Calculated properties

Within a mean-field microkinetic model on optB88-vdW//rev-vdW-DF2 (worse than guessing on published processes), thermal ALD of Rh on Rh(111) from RhF6, then N2H4 (doses: 10 Pa for 2 s then 100 Pa for 10 s, with 5 s purges) (remark: this model missed its lab check; saturation is unsure, as dense layers rebuild the surface; self-limited growth; the cycles swing, perhaps falsely, and their mean is taken) is found to have a net Rh atom uptake per ALD cycle at 100 °C of 1.4 atoms/nm².